{"compound": "(0001)-oriented hexagonal La2O3 with a hydroxylated surface (OH coverage: 10.0 nm⁻²)", "system": "band of the O-H stretch of hydrogen-bonded OH bonded to Hf and two La (one mode per cell) at the reacting site before the step O-HfCl3* + H2O → O-HfCl2(OH)* + HCl (earlier: HfCl4 binds at O-H and loses Cl as HCl), cell area 1.2 nm²", "method": "r²SCAN+rVV10", "remark": "such values missed their lab check in r2SCAN+rVV10; one of several forms of this termination; rough for a hydrogen-bonded group", "anharmonic frequency (Morse estimate) [cm^-1]": 3404}